Computed values

Q: What does DFT (PBEsol) give for Ti2NbTa2C5 in No. 160?
A: The volume is 10.6 Å³ per atom.